DFT results

DFT-PBE gives Al6SiGe (P-6m2) (+1.5% uniaxial strain along [1-100]) (remark: doubtful: the k-mesh, or the interpolation on it, may be too coarse) a DOS within ~0.2 eV of EF of 0.455 states/eV per atom.
AM05 gives SrCu₄As₂ (R3̄m) a DOS within ~0.2 eV of EF of 0.245 states/eV per atom.
optB88-vdW predicts that CuAuZn₂Ge₂ (R3m) (under uniaxial strain of -3% in the [0001] direction, other dimensions fixed) has a DOS within ~0.2 eV of EF of 0.294 states/eV per atom.
WC+SOC predicts that hcp Zn (P63/mmc) (remark: doubtful) has a DOS within ~0.2 eV of EF of 0.178 states/eV per atom.
DFT-PBE predicts that MoFe (R-3m) (remark: not the ground state) has a DOS within ~0.2 eV of EF of 1.256 states/eV per atom, a Fermi-surface average of vF of 3.956 10⁵ m/s, a spin polarization near EF of -15.14 % and a largest on-site spin moment of 1.600 Bohr magnetons.
DFT (LDA) predicts that CoPbH₃ (Cmcm) has a DOS within ~0.2 eV of EF of 0.380 states/eV per atom.
DFT (LDA) predicts that FeNi (R3̄m) has a DOS within ~0.2 eV of EF of 1.160 states/eV per atom, a Fermi-surface average of vF of 3.111 10⁵ m/s, a spin polarization near EF of -22.38 % and a largest on-site spin moment of 2.199 Bohr magnetons. Experimentally, Fe0.5Ni0.5 (alloy, Fm-3m) has an ordered moment of 2.54 μB (single crystal, for Fe, 300 K, disordered, neutron scattering).
DFT-PBEsol gives RuCoSi₄ (R3̄m) (pressure: 3 GPa) a DOS within ~0.2 eV of EF of 0.353 states/eV per atom.
DFT-PBEsol predicts that Ti₂AuCuSi₄ (P4̄m2) (pressure: 5 GPa) has a DOS within ~0.2 eV of EF of 0.448 states/eV per atom.
DFT-PBEsol gives FeCoB (Fmmm) ([010]–[100] shear strain: +3%) a DOS within ~0.2 eV of EF of 0.833 states/eV per atom, a spin polarization near EF of -20.33 %, a largest on-site spin moment of 1.765 Bohr magnetons, a strain energy of 3.654 meV atom⁻¹ and a tangential stress of 4.543 GPa.
AM05 gives CaCu5-type SrCu₅ (under biaxial strain of +4.5% in the (0001) plane) a DOS within ~0.2 eV of EF of 0.432 states/eV per atom, a strain energy of 23.05 meV atom⁻¹ and a mean in-plane stress (negative in compression) of 5.399 GPa.
DFT-PBE predicts that Co₄GeTi (P6̄m2) (pressure: 20 GPa) has a DOS within ~0.2 eV of EF of 0.923 states/eV per atom.
RPBE gives Ti₃Co₃GeSi₂ (P6̄2m) a DOS within ~0.2 eV of EF of 0.725 states/eV per atom.
DFT-PBEsol gives Sr₂BiNbO₆ (P4/mmm) a DOS within ~0.2 eV of EF of 0.129 states/eV per atom.
DFT-PBE gives WC-type niobium nitride (pressure: 2.5 GPa) a DOS within ~0.2 eV of EF of 0.113 states/eV per atom.
AM05 predicts that PtCoGeSi (Pmc21) (-3% uniaxial strain along [100]) has a DOS within ~0.2 eV of EF of 0.304 states/eV per atom.
DFT-r2SCAN gives fcc gold (pressure: 4 GPa) a DOS within ~0.2 eV of EF of 0.261 states/eV per atom, a Fermi-surface average of vF of 14.46 10⁵ m/s, a direction-averaged ωp of 9.367 eV and a ρ0λ averaged over transport directions of 8.221 10⁻¹⁶ Ω m². In the lab, Au (Fm-3m) at ambient pressure shows a plasma energy of 9.1 eV (Drude model parameter).
DFT-PBE gives Pd₂Ni₂SiGe₃ (Pm) (under biaxial strain of +2% in the (001) plane) a DOS within ~0.2 eV of EF of 0.286 states/eV per atom.
DFT-r2SCAN predicts that Ni₂InSb (Pmm2) (pressure: 4 GPa) has a DOS within ~0.2 eV of EF of 0.378 states/eV per atom and a Fermi-surface average of vF of 5.371 10⁵ m/s.
DFT (LDA) predicts that AgScSe₂ (P4/mmm) has a DOS within ~0.2 eV of EF of 0.343 states/eV per atom and a Fermi-surface average of vF of 5.070 10⁵ m/s.
optB88-vdW gives NbMoN₂ (Pmm2) (under biaxial strain of -3.6% in the (001) plane, other dimensions fixed) a DOS within ~0.2 eV of EF of 0.376 states/eV per atom, a strain energy of 80.69 meV atom⁻¹ and a mean in-plane stress (negative in compression) of -36.30 GPa.
DFT (LDA) predicts that ZrNbN₂ (P6̄m2) has a DOS within ~0.2 eV of EF of 0.370 states/eV per atom and a Fermi-surface average of vF of 4.420 10⁵ m/s.
DFT-PBEsol predicts that ZrTiVN3 (P3m1) (-1.6% uniaxial strain along [1-100]) has a DOS within ~0.2 eV of EF of 0.486 states/eV per atom, a strain energy of 3.151 meV atom⁻¹ and a stress along the uniaxial loading direction (positive for tension) of -6.343 GPa.
DFT-PBEsol gives InSnO₃Br (Pmmm) (under biaxial strain of +1.6% in the (001) plane) (remark: doubtful) a DOS within ~0.2 eV of EF of 0.146 states/eV per atom.